Calculated properties

According to GGA-PBEsol, B diffusion along the bcc W Σ5[001](310) STGB (remark: the same calculation in r2SCAN missed its lab check) has a segregation energy from its most stable site in bulk W (negative if bound) of -4.24 eV.